According to r2SCAN+rVV10, a bilayer of WSSe (S-W-Se from the bottom) with its upper layer shifted 1/6 of the cell's long diagonal from AbA AcA stacking (sites lettered from the bottom, anions in capitals, AbA BaB is at 1/3) (remark: not checked against measurements) has an energy relative to AbA BaB stacking of 44.29 meV per unit cell, an interlayer spacing between the facing atomic planes of 3.530 Å and an electrostatic potential step (vacuum above minus below) of 1381.2 mV.